Computed values

CCSD(T)//ωB97X-D3(BJ) gives the F-loss channel forming MoH<sub>2</sub>F<sub>3</sub>⁻ in DEA to gaseous MoH<sub>2</sub>F<sub>4</sub> (remark: not checked against measurements; a large triples correction) a thermodynamic energy threshold E<sub>thr</sub> at 0 K of 1.44 eV. optB88-vdW//rev-vdW-DF2 gives the reaction CH3CH* → CH3* + CH* on Mo/N-terminated β-Mo2N(001) (remark: the same calculation in rev-vdW-DF2 missed its lab check) a reaction barrier measured from the adsorbed reactant of 0.62 eV. transition-state theory on r2SCAN+rVV10 (no better than guessing on published processes) gives the initial uptake of MoO2Cl2 after the inhibitor (dimethylamino)trimethylsilane (100 Pa; a layer with a one-molecule gap in each cell wherever it stays) on bare Co(0001) versus amorphous HfO2 with 6.7 OH per nm² (precursor at 10 Pa) (remark: this method missed its lab check on sticking probabilities; first steps on ideal surfaces, not a film's selectivity; one patch of a glass that a learned potential made; this approach missed its lab check on selectivity; uptake on Co(0001) is rough) a base-10 logarithm of the uptake rate on Co(0001) relative to HfO<sub>2</sub> at 250 °C of 0.0. HISS gives a regular Ga-O bond near the interface of Al2O3 on GaN(0001) (0.1 Å into the amorphous Al2O3 from interface 1, the Ga face, (0001), of GaN against Al2O3, total charge 0, reaction: Ga-O + H2 → Ga-H + H-O) (remark: one path at one site in one model; not checked against measurements) an initial-state energy relative to the isolated neutral site and gas-phase H<sub>2</sub> of 0.86 eV, an E<sub>TS</sub> relative to neutral site + H<sub>2</sub>(g) of 1.77 eV and an E<sub>FS</sub> relative to neutral site + H<sub>2</sub>(g) of 1.34 eV. B3LYP-D4/C-PCM predicts that the third transition state in the aqueous cleavage of the Si-O bond of Si(NH2)3-OSiH3 (a cluster model of silicon oxynitride) by water (helped by H3PO4) (3 further explicit waters, etchant at 1 mol/L, associative path; at this point: 2 H transfers) has an interatomic distance r(Si-O) for the bond to the departing group of 1.699 angstrom and an imaginary frequency magnitude of 442 cm^-1. PBEsol ΔSCF on r2SCAN+rVV10 geometries gives a Cl atom (bonded to Mo) of intact adsorbed MoO2Cl2 on bare AlN(10-10) surface (coverage 1.08 per nm²) (remark: its lab check passed, but had no case like this; partly dissociated, with a bond stretched by over 18%; at best metastable, as a reacted form is lower; less sure, as electrons probably drifted into a level that the hole pulls down) a Cl 2p3/2 core-electron binding energy (CEBE) from the adsorbate-free substrate's vacuum level on a scale anchored to one measured line of 204.12 eV. scalar-relativistic r2SCAN predicts that a single gas-phase pair of neutral Ge and Zr atoms (lowest electronic state found, classical scattering by the repulsive part of the potential, by centre-of-mass energy) (remark: not checked against measurements) has a transport cross section at 100 eV of 4.38 Å², a transport cross section at 300 eV of 2.69 Å², a transport cross section at 1000 eV of 1.45 Å² and a transport cross section at 3000 eV of 0.774 Å². scalar-relativistic r2SCAN predicts that a single gas-phase pair of neutral F and Na atoms (lowest electronic state found, spin-unrestricted) has a number of excess majority-spin electrons at a distance of 1.2 Å of 0.00, a number of excess majority-spin electrons at a distance of 1.3 Å of 0.00, a number of excess majority-spin electrons at a distance of 1.4 Å of 0.00 and a number of excess majority-spin electrons at a distance of 1.5 Å of 0.00. PBEsol on r2SCAN geometries predicts that Ti on Mo's site in MoSi2 [I4/mmm] (rich limits set by the pure elements or spontaneous vacancies, ignoring other compounds) (remark: not checked against measurements; may not be converged with the cell's size) has a dissolution energy of Ti from bulk Ti (Mo-rich) of 0.28 eV and a dissolution energy of Ti from bulk Ti (Si-rich) of -1.53 eV. transition-state theory on r2SCAN+rVV10 gives the etch step Cl2(g) → Cl (on a further Si) + Cl (on a further Si), with the surface's Ge-Si and Ge-Si parted (the first reaction of Cl2 near the Ge-Ge back bond of (*Ge)2(*SiH)GeH) on Si<sub>0.5</sub>Ge<sub>0.5</sub>(100)(2×1) with one H per dimer atom (1.22 nm² cell) (remark: this method missed its lab check on barriers; a lower path may exist; another bond may react more easily; one random arrangement of the alloy; the path was followed in a higher electronic state) a log10 of the rate per vacant site in s⁻¹ for barrier crossing from the gas phase, 1 Torr and 25 °C of 2.5, a log10 of the rate per vacant site in s⁻¹ for barrier crossing from the gas phase, 1 Torr and 250 °C of 2.6, a log10 of the rate per vacant site in s⁻¹ for barrier crossing from the gas phase, 1 Torr and 600 °C of 2.8, a log10 of the unimolecular rate constant in s⁻¹ at 25 °C, adsorbed state to transition state of 7.5, a log10 of the unimolecular rate constant in s⁻¹ at 250 °C, adsorbed state to transition state of 9.5 and a log10 of the unimolecular rate constant in s⁻¹ at 600 °C, adsorbed state to transition state of 10.6. PBEsol on HSE06 geometries gives a Si dangling bond (backed by three Si, a model of the Pb1 centre) with added SH (charge 0; 0.4 Å into the amorphous SiO2 from the interface; nearest its centre are S at 0.8 Å, H at 1.2 Å and Si at 1.6 Å) in a stack of SiO<sub>2</sub>-covered Si(001) (remark: atoms' shifts narrowly missed their lab check; one small model of the interface) a defect-induced initial-state O 1s binding-energy shift for one atom 3.3 Å from the defect center (higher-valued of 2 site types at that distance) of 0.15 eV, a mean initial-state O 1s core-electron binding energy shift (ΔCEBE) induced by the defect on 2 atoms lying 3.4 Å from its centre of -0.07 eV, a defect-induced O 1s BE shift in the initial-state approximation (one atom, 3.6 Å from the defect center) of 0.03 eV, a mean initial-state Si 2p core-electron binding energy shift (ΔCEBE) induced by the defect on 2 atoms lying 3.7 Å from its centre of 0.06 eV, a defect-induced O 1s BE shift in the initial-state approximation (one atom, 3.8 Å from the defect center) of 0.05 eV and a defect-induced O 1s BE shift in the initial-state approximation (one atom, 4.0 Å from the defect center) of -0.03 eV. DFT-PBEsol predicts that the band of the bend of NH bonded to Hf and Si (one mode per cell) at the reacting site after the step N-H* + Hf(NEtMe)4 → N-Hf(NEtMe)3* + HNEtMe on NH<sub>2</sub>-functionalized (101) face of α-cristobalite SiO<sub>2</sub> (4.9 groups/nm²) (1.6 nm² cell) (remark: not checked against measurements; one of several forms of this termination; the product may have lower forms; rough, from few k-points) has an IR intensity per cell summed over both in-plane directions of 160 km/mol. rev-vdW-DF2 gives a 3-layer-thick WS<sub>2</sub> nanosheet in AbA/BcB/CaC registry (sites lettered from the bottom, anions in capitals, doped by two symmetric gates, carriers at 300 K, atoms held fixed) (remark: not checked against measurements) a fractional carrier population of layer 1 from the bottom at an n-type doping of 1×10¹³ cm⁻² of 0.40, a fractional carrier population of layer 2 from the bottom at an n-type doping of 1×10¹³ cm⁻² of 0.42, a fractional carrier population of layer 3 from the bottom at an n-type doping of 1×10¹³ cm⁻² of 0.18, a fractional carrier population of layer 1 from the bottom at an n-type doping of 3×10¹³ cm⁻² of 0.39, a fractional carrier population of layer 2 from the bottom at an n-type doping of 3×10¹³ cm⁻² of 0.38 and a fractional carrier population of layer 3 from the bottom at an n-type doping of 3×10¹³ cm⁻² of 0.23. DD-r2SCAN predicts that a pair made of a hydrogen interstitial and aluminum incorporated on the indium sublattice in bixbyite indium oxide [Ia-3] (in its lowest form at each charge) (remark: not checked against measurements) has a ΔV<sub>rel</sub> (q = +1, E<sub>F</sub> = E<sub>V</sub>) of -7.9 Å³, a V<sub>rel</sub> (q = +1, E<sub>F</sub> = CBM) of -2.2 Å³, a minimum dE_f/dε over defect orientations for biaxial tensile strain in the (001) plane, q = +1, E<sub>F</sub> at the VBM of 67 meV/%, a biaxial strain coefficient of the defect formation energy ((001) plane, tensile positive), highest value over all orientations, charge state +1, Fermi energy at the valence-band edge of 121 meV/%, a dE_f/dε for uniaxial stress ∥ [110] (ε > 0 in tension, q = +1, E<sub>F</sub> = E<sub>VBM</sub>, min. over orientations) of 15 meV/% and a maximum strain derivative of the defect formation energy over orientations, uniaxial tension along [110], charge state +1, Fermi level at the VBM of 53 meV/%. RPBE on rescaled r2SCAN geometries gives interstitial N in AuAl2 [Fm-3m] (most stable site, N taken from NH3 with release of H2) (remark: not checked against measurements) an E<sub>sol</sub> (no ZPE) of 2.52 eV and an E<sub>sol</sub> incl. r2SCAN ZPE of 2.10 eV. optB88-vdW//rev-vdW-DF2 gives the elementary step SiH<sub>2</sub>Br* + * → SiH<sub>2</sub>* + Br* on Mo(321) (remark: the same calculation in rev-vdW-DF2 missed its lab check) a reaction barrier measured from the adsorbed reactant of 0.14 eV. CCSD(T)//ωB97X-D3(BJ) gives the gas-phase dissociative electron attachment e⁻ + EtCHO → CH3CH2CO + H⁻ (parent molecule: propanal) (remark: not checked against measurements) a thermodynamic energy threshold E<sub>thr</sub> at 0 K of 3.06 eV. ωB97M-V//r2SCAN+rVV10 gives adsorbed S atom on amorphous HfO<sub>2</sub> (6.7 OH/nm²) (coverage 0.84 per nm²) (remark: not checked against measurements; one small patch, and a learned potential made the glass; a bond of the surface opens) an electronic adsorption energy ΔE<sub>ads</sub>, exothermic negative of -2.05 eV. rev-vdW-DF2//r2SCAN+rVV10 gives tetrakis(dimethylamido)hafnium adsorbed on a full inhibitor layer of (dimethylamino)dimethyl(octyl)silane (bound by SiMe2(nOct)(NMe2) → SiC12H28N* + ½ H2; 1.3 per nm²) on clean Cu(111) surface (1.48 nm² cell) (remark: not checked against measurements) an E<sub>ads</sub> of the molecule (negative = bound) of -0.68 eV. optB88-vdW//rev-vdW-DF2 predicts that the reaction Ir(Cp)* + O* → Ir* + cyclo[CH(O)CHCHCHCH]* on Ir(211) (remark: this method puts whole depositions too far uphill) has a Δ<sub>r</sub>E for separately adsorbed species of 0.86 eV. HISS gives interstitial hydrogen close to the interface of Al<sub>2</sub>O<sub>3</sub> with the (0001) face of 4H-SiC (1.2 Å into the amorphous Al2O3 from interface 1, the Si face, (0001), of 4H-SiC against Al2O3, bonded to 1 O at charge +1, bonded to 2 Al at charge -1, Fermi level at the VBM of 4H-SiC, against H2 molecules) (remark: one site in one model; includes a wider rearrangement of the stack; not checked against measurements) a ΔH<sub>f</sub> (q = +1) of -2.62 eV. PBEsol ΔSCF on r2SCAN+rVV10 geometries gives a surface Si atom (bonded to 3 Si, and to O of the adsorbate; level with the adsorbate-free surface's top heavy atom) beside reacted hexafluoroacetylacetone (enol) (turned into C5H3F6O2 (with H from the slab, on Si)) on (2×1)-reconstructed Si(100) surface with each dimer atom capped by one H (coverage 0.85 per nm²) (remark: its lab check passed, but had no case like this; other products may be lower) a Si 2p3/2 core-electron binding energy (CEBE) from the adsorbate-free substrate's vacuum level on a scale anchored to one measured line of 104.93 eV and a Si 2p3/2 chemical shift referenced to the substrate's own Si 2p3/2 line of 0.94 eV. DFT-r2SCAN predicts that Hf on Si's site in alpha-Si3N4 [P31c] (on the 6c site with 4 N neighbours at a mean 1.74 Å) has a Q<sub>Bader</sub>(Hf), q = 0 of 2.42 e, a Q<sub>Bader</sub>(Hf), q = -1 of 2.14 e, a Q<sub>Bader</sub>(Hf), q = -2 of 2.18 e, a Q<sub>Bader</sub>(Hf), q = -3 of 1.91 e and a Q<sub>Bader</sub>(Hf), q = -4 of 2.10 e. rev-vdW-DF2 predicts that an adlayer of CN on the Al termination of Al<sub>3</sub>Ta(110) (1.4 nm² cell) (remark: not checked against measurements; the surface itself rearranges) has an average formation energy per adsorbate at a coverage of 4.3 nm⁻², relative to gas-phase CH<sub>4</sub>, NH<sub>3</sub> and H<sub>2</sub> of 2.07 eV and an average formation energy per adsorbate at a coverage of 5.7 nm⁻², relative to gas-phase CH<sub>4</sub>, NH<sub>3</sub> and H<sub>2</sub> of 2.10 eV. DD-PBE0 on r2SCAN geometries predicts that copper interstitial in amorphous In<sub>2</sub>O<sub>3</sub> (Fermi level at mid-gap) (remark: not checked against measurements; a learned potential made the glass) has a most stable charge state of 2 e. DFT-r2SCAN gives oxygen vacancy in Pt(111)/a-SiO<sub>2</sub>/Pt(111) stack (8.5 Å from the electrode's outer plane at interface 1, in the amorphous SiO2, at a site bonded to 2 Si, 9.9×10¹³ per cm²) (remark: one site in one model; includes a wider rearrangement of the stack; not checked against measurements) an E<sub>form</sub> (E<sub>F</sub> = electrode Fermi level, μ referenced to molecular O<sub>2</sub>) of 5.32 eV, an oxygen scavenging energy of this site, with the O ending as an interstitial in the electrode interior (negative = favorable) of 6.08 eV and an energy cost of taking O from this site to the nearer interface (negative = energy gain) of 3.63 eV. ωB97M-V//ωB97X-D3(BJ) predicts that gaseous Hf(NMe2)3 (name: tris(dimethylamido)hafnium) has a proportion of Hf 5d character in the vertically ionised molecular orbital of 53 %, a proportion of Hf 6s character in the vertically ionised molecular orbital of 35 %, a proportion of the orbital losing an electron on vertical ionization that is not described by the free atoms' occupied shells of 7 % and an RMS radius of the vertically ionized orbital of 1.8 angstrom. DFT-HSE06 predicts that an O vacancy (charge +1; the missing O was bonded to 4 In; nearest metals In at 1.9 Å, In at 2.1 Å, In at 2.3 Å, In at 2.8 Å and Zn at 3.8 Å) in a-In–Ga–Zn–O with cation ratio In:Ga:Zn = 3:1:1 (remark: not checked against measurements; a learned potential made the glass; the structure isn't a minimum in HSE06) has an E(q) − [E(q+1) + E(q−1)]/2 (positive means charge state q is never stable) of 0.86 eV. ωB97X-D3(BJ) gives the TS of the protolysis ZrF<sub>4</sub>(g) + HCl(g) → ZrClF<sub>3</sub>(g) + HF(g) (singlet path) a distance between the H and F atoms of the bond being made of 1.21 angstrom and a Mayer bond order of the developing hydrogen–fluorine bond of 0.37. ωB97M-V//ωB97X-D3(BJ) predicts that the gas-phase oxidative addition Ru(C2H5)Cp(CO) + HI → RuH(C2H5)CpI(CO) (remark: this method missed its lab check on activation energies) has a Δ‡H at 298 K (singlet PES, referenced to separated reactants) of 18.3 kJ/mol. ωB97M-V without VV10//ωB97X-D3(BJ) predicts that gaseous GeMeF2 (name: difluoro(methyl)germanium) has a magnitude of the dipole moment of 3.37 D. RPBE predicts that tantalum [Im-3m] (remark: not checked against measurements) has a squared intraband plasma frequency in energy units, ħ²ω_p² of 72.5 eV².